| compound | space group | method | remark | formation enthalpy [eV per atom] | observed |
|---|---|---|---|---|---|
| Pb2CdBeSe4 | P3m1 | optPBE-vdW | doubtful: it includes the strain energy of another functional's geometry | -0.44 | - |
| Cr10FeCo | I4/mmm | r2SCAN | doubtful | 0.20 | - |
| CdSiP2 | P-4m2 | r2SCAN | - | -0.18 | CdSiP2 (I-42d): formation enthalpy -108.8 kJ/mol, or -0.2819 eV/atom |
| Cs8SeSTe2 | P2/m | PBEsol | - | -1.05 | - |
| PbSnCdSe$_{3}$ | I4mm, No. 107 | WC | - | -0.52 | - |
| SnPtS$_{4}$ | P3m1, No. 156 | r2SCAN+rVV10 | - | -0.54 | - |
| C$_{16}$H$_{11}$ClO | P1, No. 1 | rVV10 | - | -0.15 | - |
| AgCo$_{3}$Al$_{4}$ | P4/mmm, No. 123 | BLYP | doubtful: it includes the strain energy of another functional's geometry | -0.41 | - |
| In$_{3}$NAs$_{2}$ | Imm2, No. 44 | SCAN | doubtful: it includes the strain energy of another functional's geometry | -0.14 | - |
| InAl$_{4}$N$_{2}$As$_{3}$ | I$\bar{4}$m2, No. 119 | MS-PBEl | - | -0.41 | - |
| Cd$_{3}$Sn$_{2}$SSe$_{4}$ | R3m, No. 160 | r2SCAN | - | -0.51 | - |
| GeBi$_{2}$S$_{4}$ | I$\bar{4}$m2, No. 119 | optB88-vdW | doubtful: it includes the strain energy of another functional's geometry | -0.35 | - |